HSE06+D3 predicts that ZrPt2S2Se4 (Cm, No. 8) has a calculated smallest direct gap of 1.521 eV. SG4 gives the (101) surface of δ′-dititanium nitride (14.9 Å film) a calculated band gap of 0.00 eV. DFT-LDA gives the neutral V_Ga defect (site 1 of 3) in Ga3AlAsSb3 (P1, No. 1) (32-atom cell, from the pure elements) (remark: doubtful: it includes the strain energy of another functional's geometry) a formation energy of 2.65 eV. TASK gives the Sb_Zn defect (next to 2 S and 2 Se) in Cd2Zn3S2Se3 (Imm2, No. 44) (1 in 9) a net spin moment of the cell of 1 μB and a largest spin moment on one atom of 0.292 μB. HSE predicts that As substituting for Cu in chalcopyrite CuGaTe2 (I-42d) (1 in 8) has a calculated widest gap near the Fermi level of 1.138 eV and a calculated gap between filled and empty levels of 1.138 eV. Measurements on undoped CuGaTe2 (chalcopyrite, I-42d) find a band gap of 1.2 eV (300 K). HSEsol predicts that the (100) surface of SrAuCuGe2 (I-4m2) (4.3 Å film) has a calculated band gap of 0.00 eV. MACE-MPA-0 (machine-learned potential) predicts that CaCdOS (Pmm2, No. 25) has a formation energy of -1.69 eV per atom. HSE gives the Cd_Ga defect in Sc2Ni4GaGe3 (P-4m2, No. 115) (1 in 4) a substitution energy of 1.50 eV.